DFT results

formula & symmetry & case & theory & remark & result & experiment \\
\hline
SnCuAg$_2$ & Pmm2 & (010) in-plane biaxial strain of +3%, no out-of-plane cell relaxation & PBE & - & N(E) within ~0.2 eV of E$_F$ 0.297 states/eV per atom; avg. in-plane stress (+ = tension) 4.690 GPa & - \\
W2MoSi6 & C2/m & +1.5% biaxial strain in the (001) plane, other dimensions held & PBEsol & - & N(E) within ~0.2 eV of E$_F$ 0.098 states/eV per atom; energy relative to the unstrained structure 10.47 meV per atom; avg. in-plane stress (+ = tension) 8.150 GPa & - \\
ordered K$_{0.25}$Na$_{0.75}$In$_{0.5}$Al$_{0.5}$ & P$\bar{4}$m2 & - & PBE & - & N(E) within ~0.2 eV of E$_F$ 0.192 states/eV per atom & - \\
GaBNSb & R3m & pressure: 12 GPa & LAK & - & N(E) within ~0.2 eV of E$_F$ 0.095 states/eV per atom & - \\
dhcp Co & - & - & r2SCAN & - & N(E) within ~0.2 eV of E$_F$ 0.692 states/eV per atom; average electron speed at the Fermi level 4.004 10⁵ m/s; spin polarization near the Fermi level -63.32 %; maximum spin magnetic moment on a single atom 1.841 μ_B & Co (phase not stated): ordered moment 1.71 μB (for Co, net of 3d and 4s parts, neutron diffraction) \\
MgAg$_4$Ge & P$\bar{6}$m2 & - & PW91 & - & N(E) within ~0.2 eV of E$_F$ 0.286 states/eV per atom & - \\
Ti & Im-3m & - & PBE & - & N(E) within ~0.2 eV of E$_F$ 2.315 states/eV per atom; average electron speed at the Fermi level 2.936 10⁵ m/s & - \\
ZnPb$_2$Pd & Pmm2 & - & PBE & - & N(E) within ~0.2 eV of E$_F$ 0.377 states/eV per atom & - \\
TaSnS4 & - & sheet, +1.5% uniaxial strain in its plane, at right angles to a shortest lattice vector & PBEsol & - & N(E) within ~0.2 eV of E$_F$ 0.415 states/eV per atom; energy relative to the unstrained structure 1.756 meV per atom; σ$_{2D}$ (uniaxial, tensile positive) 1.029 N/m & - \\
ordered Hf$_{0.5}$Ti$_{0.5}$N & P4/mmm & - & r2SCAN & - & N(E) within ~0.2 eV of E$_F$ 0.415 states/eV per atom; average electron speed at the Fermi level 7.278 10⁵ m/s & - \\
Ni$_3$PdCo$_2$ & P3m1 & under biaxial strain of -1.5% in the (0001) plane & LDA & - & N(E) within ~0.2 eV of E$_F$ 1.193 states/eV per atom; spin polarization near the Fermi level -71.06 %; maximum spin magnetic moment on a single atom 1.692 μ_B & - \\
L12 Ag$_3$Mg & Pm$\bar{3}$m & under biaxial strain of +1.5% in the (001) plane & LDA & - & N(E) within ~0.2 eV of E$_F$ 0.290 states/eV per atom; average electron speed at the Fermi level 12.10 10⁵ m/s & - \\
PbSn$_2$Si & Pmm2 & under biaxial strain of -1.5% in the (001) plane & PBEsol+D3(BJ) & doubtful & N(E) within ~0.2 eV of E$_F$ 0.137 states/eV per atom & - \\
TiSe$_2$ & - & freestanding sheet & LDA (VWN) & - & N(E) within ~0.2 eV of E$_F$ 0.316 states/eV per atom & - \\
ordered In$_{0.8}$Al$_{0.2}$P$_{0.2}$Sb$_{0.8}$ & P4mm & - & r2SCAN & - & N(E) within ~0.2 eV of E$_F$ 0.398 states/eV per atom & - \\
Hf$_6$BSn$_2$ & P$\bar{6}$2m & at the lattice parameters of Ti$_6$BSn$_2$ & WC+SOC & - & N(E) within ~0.2 eV of E$_F$ 0.565 states/eV per atom & - \\
NiHfGe$_2$Si$_2$ & F222 & pressure: 1.5 GPa & PBE & - & N(E) within ~0.2 eV of E$_F$ 0.563 states/eV per atom & - \\
InAuSSe & R3m & - & PBE & - & N(E) within ~0.2 eV of E$_F$ 0.495 states/eV per atom; average electron speed at the Fermi level 5.218 10⁵ m/s & - \\
NbP & Fm$\bar{3}$m & - & revPBE & - & N(E) within ~0.2 eV of E$_F$ 0.763 states/eV per atom & - \\
TiZrN & Cmmm & uniaxially strained by +2% along [010], zero transverse strain & LDA & - & N(E) within ~0.2 eV of E$_F$ 0.590 states/eV per atom & - \\
Ta3TiC4 & Cmmm & - & PBE & - & N(E) within ~0.2 eV of E$_F$ 0.314 states/eV per atom & - \\
CuMo & R$\bar{3}$m & - & PW91 & - & N(E) within ~0.2 eV of E$_F$ 0.749 states/eV per atom; average electron speed at the Fermi level 5.731 10⁵ m/s & - \\
NiCo$_3$Fe$_4$ & Im$\bar{3}$m & - & r2SCAN+rVV10 & - & N(E) within ~0.2 eV of E$_F$ 0.787 states/eV per atom; spin polarization near the Fermi level -66.01 %; maximum spin magnetic moment on a single atom 3.082 μ_B & - \\
Cu$_3$Rh & Cmme & pressure: 6 GPa & r2SCAN & - & N(E) within ~0.2 eV of E$_F$ 0.652 states/eV per atom & - \\
Ag$_2$Ba$_2$CSe & P$\bar{6}$m2 & pressure: 1 GPa & RPBE & doubtful & N(E) within ~0.2 eV of E$_F$ 0.081 states/eV per atom & - \\
NiCoGeSi & P4mm & (100) in-plane biaxial strain of +3%, no out-of-plane cell relaxation & RPBE & - & N(E) within ~0.2 eV of E$_F$ 0.532 states/eV per atom; average electron speed at the Fermi level 3.231 10⁵ m/s & - \\
NbO$_2$ & P4$_2$/mnm & at the lattice parameters of VO$_2$ & BLYP & - & N(E) within ~0.2 eV of E$_F$ 0.538 states/eV per atom & - \\
PtSnTe$_4$ & P2/m & under biaxial strain of -3% in the (010) plane & r2SCAN & doubtful & N(E) within ~0.2 eV of E$_F$ 0.365 states/eV per atom & - \\
Mo$_2$TaTi & P4/mmm & at the lattice parameters of TiTaRu$_2$ & r2SCAN & - & N(E) within ~0.2 eV of E$_F$ 1.089 states/eV per atom; average electron speed at the Fermi level 4.909 10⁵ m/s & - \\
Zn$_3$Mo & Pm$\bar{3}$m & - & PBE & - & N(E) within ~0.2 eV of E$_F$ 0.258 states/eV per atom; G$_H$ 75.89 GPa; polycrystalline Young's modulus (Hill) 192.3 GPa; elastic tensor component C$_{11}$ 210.9 GPa; elastic tensor component C$_{12}$ 101.2 GPa; elastic tensor component C$_{44}$ 94.36 GPa & - \\
beta′-AgMg & - & - & optB88-vdW & - & N(E) within ~0.2 eV of E$_F$ 0.288 states/eV per atom; average electron speed at the Fermi level 13.06 10⁵ m/s; G$_H$ 30.72 GPa; transverse acoustic velocity v$_T$ in polycrystalline form 2.265 km s⁻¹; θ$_D$ from the mean sound velocity 285.6 K & - \\
PbSi$_3$C$_2$Ge$_2$ & Cmm2 & - & GFN1-xTB (tight binding) & - & N(E) within ~0.2 eV of E$_F$ 0.245 states/eV per atom & - \\